First-principles data

Co diffusion in the Σ9 symmetric tilt grain boundary of fcc Cu with (114) boundary plane and [1-10] tilt axis by PBEsol (remark: the same calculation in r2SCAN missed its lab check) => energy change on segregation from the lowest-energy site in bulk Cu (negative if energetically favourable) 0.02 eV